1. MeC(NMe)2* + NH3* → MeC(NMe)(NHMe)* + NH2* on Ru(0001), HMe-amd: N,N'-dimethylacetamidine, Me-amd: N,N'-dimethylacetamidinate: harmonic transition-state theory on RPBE//rev-vdW-DF2 log₁₀(k1/s⁻¹), forward step, per site with θ = 1 for each adsorbed reactant, T = 200 °C 1.3, log₁₀(k1/s⁻¹), forward step, per site with θ = 1 for each adsorbed reactant, T = 300 °C 2.9, log₁₀(k1/s⁻¹), forward step, per site with θ = 1 for each adsorbed reactant, T = 400 °C 4.0, log10(k_rev/s⁻¹) at 300 °C, per site at unit coverages 8.7
2. Mo(110) with one threefold-site O atom per two top-layer Mo atoms (2×1 periodicity), surface Mo atom (bonded to O and 10 Mo, and to O of the adsorbate; 1.2 Å below the adsorbate-free surface's top heavy atom; one of 2 alike) beside reacted Si(OEt)4 (split into C6H15O3Si (on Mo and O) and C2H5O (on Mo)), coverage 0.89 per nm²: r2SCAN+rVV10 (remark: other products may be lower) bonded Mo–O distance 2.04 Å, smallest bond length d(Mo–Mo) 2.59 Å, d_max(Mo–Mo) 3.14 Å, molybdenum–oxygen bond distance to the adsorbate 2.11 Å
3. Mo_4/SiO2(101) (α-cristobalite, 4.9 NH2 nm⁻²), lowest form found, unreacted with the surface: HSE06+D3(BJ)//r2SCAN+rVV10 (remark: the same calculation in r2SCAN+rVV10 missed its lab check; the surface is metastable, as it has a lower form) average binding energy per atom of the supported cluster, free-atom reference (positive = bound) 2.38 eV, reaction energy for dissociation into adsorbed fragments of 2 and 2 atoms 1.79 eV
4. amorphous multicomponent oxide with In, Ga and Zn cations in a mole ratio of 2:1:1, O atom (bonded to 2 Ga and 1 Zn; 2.66 Å from the defect) at interstitial H (charge -1; as H on metal; nearest metals Zn at 1.7 Å, Zn at 1.8 Å, In at 2.1 Å, In at 3.1 Å and In at 3.3 Å): r²SCAN (remark: such values missed their lab check; a learned potential made the glass; usually not the lowest form at this charge) oxygen-17 quadrupolar coupling C_Q 5.35 MHz, asymmetry parameter of the nuclear quadrupole interaction 0.18
5. hydroxylated anatase TiO2 (001) surface, 4.7 terminal OH nm⁻², etch step *Ti + *OH + HF(g) + NH3(g) → *Ti-F + H2O(g) + NH3(g) (HF turning OH into H2O, with NH3 as the proton's relay), 1.28 nm² cell: rev-vdW-DF2//r2SCAN+rVV10 (remark: not checked against measurements; a barrierless path may exist; a higher saddle may lie on the way; the saddle covers only a later part of the step) activation energy referenced to the starting configuration of the path 0.13 eV, ETS relative to the separated reactants -1.41 eV, effective barrier including desorption, defined as the largest rise from any state to a later state 1.17 eV
6. tetragonal KNbO3(001) thin film (space group P4mm) with platinum (001) top and bottom electrodes shorted together, 17 cation planes thick, ending in KO, fcc Pt strained to fit the film, abrupt single-domain model, planes counted from the interface that the polarization points away from: r2SCAN+rVV10 (remark: not checked against measurements) layer-projected DOS at the Fermi energy, cation layer 7 1.9e-06 per eV per cation, layer-projected DOS at the Fermi energy, cation layer 8 2.3e-05 per eV per cation, layer-projected DOS at the Fermi energy, cation layer 9 1.7e-07 per eV per cation, layer-projected DOS at the Fermi energy, cation layer 10 3.8e-05 per eV per cation, layer-projected DOS at the Fermi energy, cation layer 11 6.2e-07 per eV per cation, layer-projected DOS at the Fermi energy, cation layer 12 0.00035 per eV per cation
7. chlorine-passivated Si(100)-2×1 surface with a single Cl on every dimer atom, C atom (in C4H10Al; bonded to 2 H, C and Al; one of 2 alike) of reacted AlEt3 (split into C4H10AlCl (with Cl from the slab, with no bond to the surface) and C2H5 (on Si)), coverage 0.85 per nm²: r2SCAN+rVV10 (remark: other products may be lower) bonded C–H distance 1.10 Å, interatomic distance between bonded C atoms 1.53 Å, bonded C–Al distance 1.95 Å, height relative to the topmost heavy atom of the surface before adsorption 2.6 Å
8. bare Ir(111), surface Ir atom (bonded to 9 Ir, and to F of the adsorbate; level with the adsorbate-free surface's top heavy atom; one of 3 alike) beside the adsorbed product of the step MoF6 → MoF5* + F*, coverage 0.98 per nm²: RPBE ΔSCF on r2SCAN+rVV10 geometries (remark: its lab check passed, but had no case like this; the product may have lower forms) Ir 4f7/2 core-level binding energy relative to EF (calibrated against one experimental peak) 60.68 eV, ΔEB(Ir 4f7/2) relative to the substrate line -0.12 eV
9. CO adsorbed on Mo/Si-terminated tetragonal MoSi2(110): r2SCAN+rVV10//rev-vdW-DF2 (remark: the same calculation in rev-vdW-DF2 missed its lab check on binding energies) ΔG_ads (harmonic approximation, 200 °C, 10 Pa) -0.95 eV, ΔG_ads (harmonic approximation, 300 °C, 10 Pa) -0.72 eV, ΔG_ads (harmonic approximation, 400 °C, 10 Pa) -0.49 eV
10. O_i in a-InGaZnO4 (quench rate 270 K/ps), at a site where it rests at charge 0 as a peroxide ion, with O bonded to Ga at 1.90 Å, Ga at 2.04 Å, and O bonded to In at 2.31 Å, Zn at 2.31 Å, In at 2.63 Å: r²SCAN (remark: a learned potential made the glass; not checked against measurements, and a related check on crystals missed; a single hole may be bound too weakly; one site in one model) E_CBM - E(0/1-) 0.61 eV, E_CBM - E(1-/2-) 0.88 eV, E(0/1-) - E_VBM 0.72 eV, E(1-/2-) - E_VBM 0.45 eV
11. tmeda adsorbed on Al/Ni-terminated NiAl(110), tmeda: tetramethylethylenediamine: RPBE//rev-vdW-DF2 (remark: the same calculation in rev-vdW-DF2 missed its lab check) Ead (negative = bound) 0.15 eV, formation energy E_f with respect to gaseous CH4, NH3 and H2 7.31 eV
12. aqueous conversion of [Cd(C6H5O7)(H2O)5]⁻ (capped trigonal prismatic, singlet, ligand bound by 1 alcohol OH and 1 carboxyl O, protonated at coordinated alcohol O) to [Cd(C6H5O7)(H2O)4]⁻ (capped octahedral, singlet, ligand bound by 1 alcohol OH and 2 carboxyl O, protonated at coordinated alcohol O), balanced by liquid water; ligand, in any protonation state: citrate: r2SCAN-D4/SMD//B3LYP-D4 with no outer waters (remark: not checked against measurements) standard Gibbs energy difference (products − reactants) at 25 °C 3.1 kJ mol⁻¹
13. wurtzite aluminum nitride, As replacing N, charge +2, spin 1, about Cs symmetry, nucleus: Al with 4 N at 1.85 to 2.15 Å, 1 As at 2.49 Å and 3 Al at 2.62 Å, 2.49 Å from the atom with the most spin: PBEsol on HSE06 geometries ²⁷Al nuclear quadrupole coupling constant (NQCC) 14.9 MHz, integrated spin magnetization in the atom's Voronoi volume 0.045 electrons
14. bixbyite indium(III) oxide, Ti-O pair (Ti_In–O_i), charge 0, spin 1/2, on the In site with 6 O at a mean 2.19 Å, about C1 symmetry, nucleus: O with 1 Ti at 1.95 Å, 1 O at 2.04 Å and 2 In at 2.12 to 2.23 Å, 2.04 Å from the atom with the most spin: PBEsol on HSE06 geometries (remark: this charge is never the stable one) ¹⁷O isotropic hyperfine coupling constant -50.7 MHz, ¹⁷O axial hyperfine parameter b with A∥ = a + 2b -68.6 MHz, e²qQ/h for ¹⁷O -3.84 MHz, integrated spin magnetization in the atom's Voronoi volume 0.438 electrons
15. the transition state of the gas-phase reaction CH3CH2SH + cyclo[NHSiH2NHSiH2] → CH3CH2SSiH2NHSiH2NH2, singlet path; second reactant: a molecular model of a silazane ring of two Si; surface modeled: silicon nitride: ωB97X-D3(BJ) modulus of the imaginary frequency ω‡ 1302 1/cm, sum of Hirshfeld charges on the atoms of the first reactant 0.04 e
16. In-site Bi in free-standing InSe single layer: HSE06 (remark: such sites, shapes and spins missed their lab check) net spin polarization N_↑ − N_↓ in the 0 charge state 0.0 μ_B, shortest Bi–Se bond length, charge state 0 2.82 Å, q_Bader(Bi), charge state 0 0.79 e, net spin polarization N_↑ − N_↓ in the -1 charge state 1 μ_B, shortest Bi–Se bond length, charge state -1 2.87 Å, q_Bader(Bi), charge state -1 0.51 e